First-principles data

PBE gives a sheet of BiScSeTe2 (remark: doubtful) a valence band maximum below the vacuum level of 5.93 eV.